Computed values

Q: What does r²SCAN+rVV10 give for orthorhombic antipolar Hf0.75Zr0.25O2 (space group No. 61, Pbca) containing yttrium on 12.5% of its cation sites and charge-balancing oxygen vacancies on 3.12% of its O sites (unstressed, disorder represented by a single Hf21Zr7Y4O62 quasirandom cell)?
A: The CN_eff(Y) is 6.7, the mean bond distance of Y to its bonded neighbours is 2.282 Å, the CN_eff(Hf) is 6.6, the mean bond distance of Hf to its bonded neighbours is 2.125 Å, the CN_eff(Zr) is 6.6 and the mean bond distance of Zr to its bonded neighbours is 2.145 Å.

Q: What does r²SCAN+rVV10 give for monoclinic (P21/c) HfO2 with Y on 12.5% of the cation sites and W on 6.25% of the cation sites (stress-free, one quasi-random Hf26Y4W2O64 cell)?
A: The CN_eff(Y) is 6.8, the mean bond distance of Y to its bonded neighbours is 2.251 Å, the CN_eff(Hf) is 6.6, the mean bond distance of Hf to its bonded neighbours is 2.126 Å, the CN_eff(W) is 6.2 and the mean bond distance of W to its bonded neighbours is 1.969 Å.

Task: estimate the r²SCAN+rVV10 result for antipolar orthorhombic (Pbca) HfO2 co-doped with 6.25 cat.% Y and 6.25 cat.% Ta (coherent with the (001) plane of the polar phase at -2% biaxial strain, in its own most stable orientation, one SQS supercell (Hf28Y2Ta2O64)).
Answer: CN_eff(Y) 6.8, mean bond distance of Y to its bonded neighbours 2.260 Å, CN_eff(Hf) 6.8, mean bond distance of Hf to its bonded neighbours 2.134 Å, CN_eff(Ta) 6.8 and mean bond distance of Ta to its bonded neighbours 2.051 Å